Simulation summary

gaseous GeHMeCl2 (name: dichloro(methyl)germane) was studied in binary-encounter-Bethe (BEB) theory on G0W0 levels//ωB97X-D3(BJ) (remark: not checked against measurements), where its electron-impact ionization rate coefficient (Maxwellian electrons, kT = 2 eV) equals 2.3e-16 m³/s, its electron-impact ionization rate coefficient (Maxwellian electrons, kT = 3 eV) equals 2.3e-15 m³/s, its electron-impact ionization rate coefficient (Maxwellian electrons, kT = 5 eV) equals 1.7e-14 m³/s and its electron-impact ionization rate coefficient (Maxwellian electrons, kT = 10 eV) equals 9.5e-14 m³/s.
An Ir_Ge center in argutite (GeO2) (charge +1, spin 1, about D2h symmetry, nucleus: Ir with 6 O at 1.92 to 1.93 Å, part of the defect and with the most spin) was studied in DD-PBE0 on HSE06 geometries (remark: transition-metal guests' couplings missed their lab check; the orbital term is left out, and may be large; the isotropic part lacks core polarization), where its axial ¹⁹³Ir hyperfine coupling b (A∥ = a + 2b) equals 10.6 MHz.
a 3-layer stack of α-In2Se3 (fourfold side down) in AbBcA CaAbC BcCaB stacking (stacking notation starts at the bottom, capitals mark anions) was studied in rev-vdW-DF2 (remark: not checked against measurements; rough, as the gap is nearly or fully closed; sensitive to the choice of valence shells), where its interlayer binding energy (per interface) equals 17.12 meV/Å².
interstitial H near the amorphous SiO2/β-Ga2O3(-201) interface (within amorphous SiO2, 1.6 Å off interface 2, attached to 1 O in charge state q = +1, to 1 Ga in charge state q = -1) was studied in r²SCAN (remark: one site in one model; one charge is only metastable; the H stays a proton, with its electrons on the stack's own atoms; its depth differs with its charge; the same calculation in HSE06 missed its lab check), where its transition level above valence band of β-Ga2O3 (+1/0) equals 5.25 eV.
Within G0W0@ωB97X-D3(BJ)//ωB97X-D3(BJ), gaseous PtF (name: platinum monofluoride) (remark: not checked against measurements) is found to have a binding energy of occupied level 1 (counted from the highest, with levels of like energy grouped) of 9.8 eV, a binding energy of occupied level 2 (counted from the highest, with levels of like energy grouped) of 10.0 eV, a binding energy of occupied level 3 (counted from the highest, with levels of like energy grouped) of 10.1 eV, a binding energy of occupied level 4 (counted from the highest, with levels of like energy grouped) of 10.2 eV, a binding energy of occupied level 5 (counted from the highest, with levels of like energy grouped) of 10.6 eV and a binding energy of occupied level 6 (counted from the highest, with levels of like energy grouped) of 13.8 eV.
Within rev-vdW-DF2, CH3CH(CH3)NCHCHNC(CH2)CH3(ads) → CH3C(CH2)NCHCHNC(CH3)CH3(ads) + H(ads) on Al-terminated NiAl(100) (remark: this method missed its lab check) is found to have an activation barrier from the adsorbed reactant of 0.54 eV and an energy of the transition state relative to the gas-phase reactant of -4.48 eV.
The band of the bend of OH bonded to Si (mixed with the Si-O stretch of OH bonded to Si; motion of the slab's own bonds; 2 modes per cell) at the reacting site before the step O-H* + SiMe3(OMe) → O-SiMe2(OMe)* + CH4 on SiO2(101) (α-cristobalite, 4.9 single silanols/nm²) (cell area 1.6 nm²) was studied in GGA-PBEsol (remark: not checked against measurements; rough, from few k-points), where its infrared intensity (per cell, summed over both in-plane directions) equals 190 km/mol.
Within rev-vdW-DF2, an ordered monolayer of the phosphonic acid C2H7O3P (R-PO(OH)2 → RPO3H* + ½ H2, R = ethyl) on Pt(111) (clean surface) (coverage 5 molecules nm⁻², 1 per surface cell) (remark: this kind of calculation missed its lab check; such changes were mostly too negative; includes a rearrangement of the surface) is found to have a change in work function on coating of -2.38 eV.
Within HSE06 on r²SCAN geometries, the As recoil in ordered In0.5Ga0.5As (zinc blende with CuAu ordering, recoil atom bonded to 2 Ga and 2 In, 144-atom cell, T = 0 K, recoil along [-1 0.25 0.08], 41° away from the closest nearest-neighbour bond direction, passing 1.6 Å from the Ga atom 1.9 Å ahead, one MD trajectory, recoil energy 17.2 eV) (remark: not checked against measurements) is found to have a potential energy over the perfect crystal's (at the trajectory's highest frame) of 14.16 eV.
Within rev-vdW-DF2, the decomposition of surface-bound BH3 to surface-bound BH2 and H on Mo(110) with 10.7 coadsorbed O atoms per nm² (surface cell area 1.12 nm²) (remark: this method missed its lab check on clean surfaces' barriers; the layer has a lower arrangement that the search missed; the layer rearranges into a higher form than its reference, and a lower one may exist) is found to have an energy of the transition state less that on the clean surface, both relative to the gas of 0.50 eV.
Within RPBE//rev-vdW-DF2, SiOC(CF3)(CHC(CF3)(O)) adsorbed on the Ir(100) surface (remark: the same calculation in rev-vdW-DF2 missed its lab check; some starts fell apart, so it may be short-lived) is found to have a formation energy (against H2O(g), CH4(g), SiH4(g), HF(g) and H2(g)) of 9.40 eV.
Within HISS, the F_C–V_C center in 4H-SiC (h and k C sites, moment 1 μB for q = +2 and 0 μB for q = +1, metastable structure for q = +2) (remark: it has rearranged away from the named sites; such values missed their lab check) is found to have an emission width at 0 K (electron capture at charge +2) of 0.38 eV.